Calculated properties

We ran r2SCAN meta-GGA on interstitial He in Ti3Mo2Ga2C4 in R-3m and found that its change in the cell's net magnetic moment due to a single helium interstitial is 0.00 μB.